Q: What does HSE06 (partly with r²SCAN force constants) + T-matrix and Boltzmann transport give for B incorporated on the Zn sublattice in wurtzite ZnO (defect charge +1, conc. 1E20 cm-3, w/o free-carrier scattering, directional avg.) (remark: the same calculation in r2SCAN missed its lab check on dopants that give free carriers)?
A: The lattice thermal conductivity κ_L at 300 K in the mass-only approximation for defect scattering is 48.2 W/(m·K).